Computed values

yttrium scandium aluminum garnet (Y₃Sc₂Al₃O₁₂) (space group #230), neutral antisite Y on the Sc sublattice, 80-atom cell by DFT (r2SCAN) => calculated widest gap near the Fermi level 4.874 eV, calculated gap between filled and empty levels 4.874 eV; vs measured: undoped Y3Sc2Al3O12 (garnet, Ia-3d): band gap 6.0 eV (298 K)
In7GaSe7S (space group Pm), neutral In vacancy (site 2 of 7), 32-atom cell by DFT (LDA) => calculated widest gap near the Fermi level 0.455 eV, calculated gap between filled and empty levels 0.000 eV
Hf₃TiO₈ (space group #215) by DFT (r2SCAN) => calculated widest gap near the Fermi level 3.869 eV, calculated gap between filled and empty levels 3.869 eV
K₂CaSnO₄ (space group #10), S incorporated on the O sublattice (next to 1 Ca and 2 Sn), 1 in 16 by hybrid DFT (HSE06) => calculated widest gap near the Fermi level 3.524 eV, calculated gap between filled and empty levels 3.524 eV